Simulation summary

According to r2SCAN meta-GGA, the (001) surface of ZrAlSn (P4/nmm) has a workfunction of 4.02 eV.

According to DFT (PBE), the CuZnTe2(110) surface (No. 122) has a workfunction of 5.27 eV.

According to r2SCAN meta-GGA, the B2 PdBe(210) surface has a workfunction of 4.58 eV.

At the r2SCAN meta-GGA level, the Pd5GaP(101) surface (No. 123) shows a workfunction of 4.48 eV.